DFT results

| formula | system | functional | remark | ¹⁷O quadrupolar coupling constant C_Q [MHz] |
|---|---|---|---|---|
| amorphous InGaZnO4 of low density (5.24 g/cm³) | O atom (bonded to 2 In and 1 Zn; 2.81 Å from the defect) at an O vacancy (charge +2; the missing O was bonded to 3 In and 1 Zn; nearest metals In at 2.4 Å, In at 2.6 Å, Zn at 2.8 Å, In at 3.2 Å and Zn at 3.3 Å) | LAK on r²SCAN geometries | such values missed their lab check; a learned potential made the glass; includes a lasting rearrangement of the glass | 4.60 |